tetragonal Cs₄Cl₃Br in I4/mmm, tetragonal, neutral Cl on the Br site, relative to the pure elements, supercell of 32 atoms / PET-OMat-S (machine-learned potential) / E_f: -0.44 eV